Computed values

r2SCAN predicts that Mg6SiO8 (Fm-3m) has an energy above the hull (EAH) of 45 meV atom⁻¹, a cohesive energy Ec of 5.49 eV/atom and a mass per unit volume of 3.50 g/cm3.